Calculated properties

L10 FePt (P4/mmm), neutral Fe vacancy, Fe-rich by DFT (r2SCAN) -> formation energy E<sub>f</sub> 1.49 eV
Co3InSnS2 (R-3m), neutral S vacancy, S-rich by DFT (r2SCAN) -> formation energy E<sub>f</sub> 2.63 eV
Tl<sub>2</sub>SrSe<sub>2</sub> (R-3m, No. 166), neutral selenium vacancy (V<sub>Se</sub>), Se-rich chemical potentials by DFT (r2SCAN) -> formation energy E<sub>f</sub> 3.64 eV
ZnScZr<sub>2</sub>N<sub>2</sub> (P6<sub>3</sub>/mmc, No. 194), neutral nitrogen vacancy (V<sub>N</sub>), N-rich chemical potentials by DFT (r2SCAN) -> formation energy E<sub>f</sub> 4.45 eV
PaTaC<sub>2</sub> (Pnma, No. 62), neutral carbon vacancy (V<sub>C</sub>), C-rich chemical potentials by DFT (r2SCAN) -> formation energy E<sub>f</sub> 1.76 eV
WNiPd (Pmmn, No. 59), neutral nickel vacancy (V<sub>Ni</sub>), Ni-rich chemical potentials by DFT (r2SCAN) -> formation energy E<sub>f</sub> 2.35 eV
NaLaHf<sub>2</sub>O<sub>6</sub> (Pmn2<sub>1</sub>, No. 31), neutral oxygen vacancy (V<sub>O</sub>), O-rich chemical potentials by DFT (r2SCAN) -> formation energy E<sub>f</sub> 6.93 eV
TaNiPt (Pmmn), neutral Ni vacancy, Ni-rich by DFT (r2SCAN) -> formation energy E<sub>f</sub> 1.94 eV
Sc6Al4B9 (P3m1), neutral Al vacancy, Al-rich by DFT (r2SCAN) -> formation energy E<sub>f</sub> -0.33 eV
Cu<sub>2</sub>Sc<sub>2</sub>O<sub>5</sub> (Pna2<sub>1</sub>, No. 33), neutral oxygen vacancy (V<sub>O</sub>), O-rich chemical potentials by DFT (r2SCAN) -> formation energy E<sub>f</sub> 3.09 eV
Pr3Ag3Sb4 (I-43d), neutral Ag vacancy, Ag-rich by r2SCAN+rVV10 -> formation energy E<sub>f</sub> 0.36 eV
Ba<sub>11</sub>Sb<sub>4</sub>Te<sub>5</sub> (Cc, No. 9), neutral tellurium vacancy (V<sub>Te</sub>), Te-rich chemical potentials by r2SCAN+rVV10 -> formation energy E<sub>f</sub> 4.53 eV
ordered CuIn<sub>0.5</sub>Al<sub>0.5</sub>Se<sub>1.5</sub>S<sub>0.5</sub> (P1, No. 1), neutral copper vacancy (V<sub>Cu</sub>), Cu-rich chemical potentials by DFT (r2SCAN) -> formation energy E<sub>f</sub> 0.34 eV
Th<sub>5</sub>N<sub>6</sub>F<sub>2</sub> (R-3m, No. 166), neutral nitrogen vacancy (V<sub>N</sub>), N-rich chemical potentials by DFT (r2SCAN) -> formation energy E<sub>f</sub> 4.17 eV
MAX-phase Ti<sub>2</sub>GaN, neutral gallium vacancy (V<sub>Ga</sub>), Ga-rich chemical potentials by DFT (r2SCAN) -> formation energy E<sub>f</sub> 2.79 eV
wolframite-type gallium tantalate, neutral tantalum vacancy (V<sub>Ta</sub>), Ta-rich chemical potentials by DFT (r2SCAN) -> formation energy E<sub>f</sub> 15.38 eV
Hf<sub>5</sub>Ir<sub>2</sub>Cu<sub>3</sub>AlSn<sub>4</sub> (C2, No. 5), neutral copper vacancy (V<sub>Cu</sub>), Cu-rich chemical potentials by DFT (r2SCAN) -> formation energy E<sub>f</sub> 1.76 eV
Gd<sub>16</sub>Si<sub>8</sub>O<sub>37</sub> (P1, No. 1), neutral silicon vacancy (V<sub>Si</sub>), Si-rich chemical potentials by DFT (r2SCAN) -> formation energy E<sub>f</sub> 1.40 eV
KSrCaYTe<sub>4</sub> (Imma, No. 74), neutral tellurium vacancy (V<sub>Te</sub>), Te-rich chemical potentials by r2SCAN+rVV10 -> formation energy E<sub>f</sub> 4.56 eV
Co3Ni4ZnGa4 (Pmma), neutral Co vacancy, Co-rich by DFT (r2SCAN) -> formation energy E<sub>f</sub> 0.30 eV
Li8Mn13O32 (R32), neutral O vacancy, O-rich by DFT (r2SCAN) -> formation energy E<sub>f</sub> 0.94 eV
RbCaAu<sub>2</sub>As<sub>2</sub> (P-6m2, No. 187), neutral calcium vacancy (V<sub>Ca</sub>), Ca-rich chemical potentials by DFT (r2SCAN) -> formation energy E<sub>f</sub> 3.80 eV
ordered RbCd<sub>0.5</sub>Zn<sub>0.5</sub>HTe (Pmc2<sub>1</sub>, No. 26), neutral zinc vacancy (V<sub>Zn</sub>), Zn-rich chemical potentials by r2SCAN+rVV10 -> formation energy E<sub>f</sub> 1.49 eV
trirutile-type Al<sub>2</sub>TeO<sub>6</sub>, neutral oxygen vacancy (V<sub>O</sub>), O-rich chemical potentials by DFT (r2SCAN) -> formation energy E<sub>f</sub> 3.49 eV